First-principles data

4H-SiC [P63mc], germanium-vacancy pair (GeSi–VC), 4H polytype, charge -1, spin 1/2, on the hexagonal site of C and the hexagonal site of Si, about C1 symmetry, nucleus: C with 4 Si at 1.87 to 1.89 Å, 4.81 Å from the atom with the most spin; HSE06; principal ¹³C hyperfine value (smallest in size): 18.2 MHz; principal ¹³C hyperfine value (middle in size): 18.4 MHz; principal ¹³C hyperfine value (largest in size): 27.7 MHz; core-polarization part of the isotropic ¹³C hyperfine coupling: -2.97 MHz